Within PBE+D3(BJ), AlB$_{3}$N$_{4}$ (Imm2) is found to have a longest distance from Al to its first shell of neighbours of 1.699 Å.